First-principles data

| formula | symmetry | theory | result |
|---|---|---|---|
| Li2MgI4 | Cmmm | HSE06+BSE | binding energy of the lowest zero-momentum exciton 0.480 eV; EX (lowest bright state) 4.101 eV; refractive index at 589 nm including excitonic effects 2.192 |
| caesium trifluoride | R-3m, #166 | HSE06 | unit cell dimension a 5.464 angstrom; unit-cell parameter c 9.381 angstrom; mass density 3.901 g cm⁻³; average nearest-neighbor distance ⟨dNN⟩ 2.018 angstrom |